Computed values

The reaction Mo(CO)6 → Mo(CO)5* + CO on amorphous InGaZnO<sub>4</sub> film surface with an areal OH density of 6.9/nm² (A = 1.16 nm² per cell) was studied in r²SCAN+rVV10 (remark: not checked against measurements; one patch of a glass that a learned potential made; the slab has a lower form), where its reaction energy from the separated reactants to the adsorbed products equals -0.19 eV, its reaction energy between isolated reactants and isolated products equals 0.01 eV and its ΔE<sub>des</sub> (gaseous product) equals 0.20 eV. Within rev-vdW-DF2//r²SCAN+rVV10, the reaction OH* + nPrCOOH → C4H7O2* + H2O (nPrCOOH = butanoic acid) on amorphous SiO<sub>2</sub> film surface with an areal OH density of 4.1/nm² (A = 1.45 nm² per cell) (remark: r2SCAN+rVV10 missed its lab check on barriers; one patch of a glass that a learned potential made; the slab has a lower form) is found to have an activation energy from the adsorbed state of 1.06 eV and an E<sub>TS</sub> relative to the separated reactants of -0.18 eV. Within PBEsol ΔSCF on r²SCAN+rVV10 geometries, an Al atom (bonded to 3 C, and to O of the surface) of intact adsorbed AlEt3 on Mo(110), with half a layer of O in threefold hollows (2×1) (coverage 0.89 per nm²) (remark: its lab check passed, but had no case like this; its calibration, in a metal, may not carry over; at best metastable, as a reacted form is lower) is found to have an Al 2p3/2 core-level binding energy relative to E<sub>F</sub> (calibrated against one experimental peak) of 72.46 eV. Within r²SCAN+rVV10//rev-vdW-DF2, the reaction Ru(EtCp)(dmpd)* → Ru(EtCp)* + dmpd* on Ru(10-15) precovered with 11.8 H per nm² (1.69 nm² cell, dmpd: 2,4-dimethylpentadienyl) (remark: the same calculation in rev-vdW-DF2 missed its lab check on clean surfaces' barriers) is found to have an activation energy (E<sub>a</sub>) relative to the adsorbed reactant state of 0.43 eV, a transition-state energy relative to the gas-phase reactant of -2.86 eV and a transition-state destabilization relative to the clean surface, both energies referenced to the gas (positive = less stable) of 1.27 eV. Within r²SCAN + T-matrix, substitutional Co (Co<sub>Si</sub>) in Si (in the q = +1 charge state) (remark: not checked against measurements) is found to have a resonance frequency for phonon scattering of 3.2 THz. The etch step *NH + HF(g) → F (on 1 Si) + *NH-H (HF splitting its H-F bond; once the site has reacted with 1 HF) on bare (0001) surface of β-Si<sub>3</sub>N<sub>4</sub> (simulation cell of 1.50 nm²) was studied in HSE06-D3(BJ)//r²SCAN+rVV10 (remark: the surface is metastable, as it has a lower form), where its calculated E<sub>g</sub> of the thin slab before reaction, surface states included equals 3.70 eV, its pre-reaction highest occupied energy level of the slab with respect to vacuum equals -6.75 eV, its vacuum-aligned LUMO level of the starting slab equals -3.05 eV and its calculated E<sub>gap</sub> (thin slab, incl. surface states, products adsorbed) equals 3.46 eV. A surface O atom (bonded to 3 Hf, and to Hf of the adsorbate; 1.2 Å below the adsorbate-free surface's top heavy atom) beside the adsorbed product of the step O-H* + Hf(NEt2)4 → O-Hf(NEt2)3* + HNEt2 on surface-hydroxylated m-HfO<sub>2</sub>(-111) (2.3 OH_t and 2.3 OH_br per nm²) (adsorbed at an areal density of 0.76/nm²) was studied in r²SCAN ΔSCF on r²SCAN+rVV10 geometries (remark: its lab check passed, but had no case like this; the product may have lower forms), where its BE(O 1s) relative to E<sub>vac</sub> of the surface prior to adsorption (single-line experimental calibration) equals 535.06 eV, its ΔBE(O 1s) vs. the substrate peak equals -0.14 eV, its O 1s XPS shift due to initial-state effects, measured from the substrate's own peak equals -0.10 eV and its screening component of the substrate-referenced oxygen 1s binding-energy shift equals -0.04 eV.